Simulation summary

Ga₅AlN₂P₄ (Cm, #8) was studied in PBEsol, where its unit-cell parameter a equals 13.55 Å, its lattice parameter b equals 3.620 Å, its length of lattice vector c equals 8.568 Å, its crystal density equals 4.331 g/cm³, its nearest-neighbor distance averaged over all atoms equals 2.130 Å and its β angle of the conventional unit cell equals 105.8 deg.
Within PBE, KSrCO3F (P-6m2) (+2% biaxial strain in the (0001) plane, other dimensions held) is found to have a me* of 0.61 mₑ.
Hf₂GeSiO₈ (Cmmm, #65) was studied in PBE, where its mh* (harmonic average over directions) equals 1.676 mₑ.
CoNiSi4 (P4/mmm) (+0.5% biaxial strain in the (001) plane) was studied in SevenNet-0 (machine-learned potential), where its total energy per atom referenced to zero strain equals 0.133 meV per atom and its average in-plane stress (σxx + σyy)/2 (tensile > 0) equals 0.343 GPa.